ScSbSe (1 1 0) (space group #129) (10.7 Å film) was studied in HISS (remark: doubtful), where its WF equals 3.53 eV.
CeCu2Si2 (1 0 0) (space group #139) (6.0 Å film) was studied in r2SCAN+D3(BJ)+SOC, where its WF equals 4.00 eV.
The (100) surface of YNbSn (space group P4/nmm) (10.4 Å film) was studied in DFT-r2SCAN, where its WF equals 3.75 eV.
Within DFT-HSE06, a (001) film of Ba4InO (about 9 Å thick (on the ordered crystal's own axes), with Pb for the outermost Ba) is found to have a WF of 2.33 eV.
Within DFT-HSE06, a (110) film of LaSb (about 15 Å thick) (remark: doubtful) is found to have a WF of 3.52 eV.
Within DFT (LDA), the (111) surface of Sc2Ni6B (space group Fm-3m) (8.6 Å film) is found to have a WF of 4.56 eV.
Within DFT-r2SCAN, hexagonal cobalt monosulfide (10-10) (8.6 Å film) is found to have a WF of 5.30 eV. As measured, CoS (P63/mmc) has a work function of 4.21 eV (powder, UPS).
Within DFT-r2SCAN, the (110) surface of TaMo8 (space group I4/mmm) (6.7 Å film) is found to have a WF of 4.71 eV.
NbIr8 (1 1 0) (space group #139) (17.4 Å film) was studied in DFT (LDA), where its WF equals 5.23 eV.
Within DFT-r2SCAN, Ti4RuCoCu2 (1 1 0) (space group #99) (6.5 Å film) (remark: doubtful) is found to have a WF of 4.40 eV.
Within DFT-PBEsol, LiLuNiGe (1 1 0) (space group #216) (8.7 Å film) is found to have a WF of 2.67 eV.
The (100) surface of CaPdPtGe2 (space group P4/nmm) (6.5 Å film) was studied in DFT-r2SCAN, where its WF equals 4.12 eV.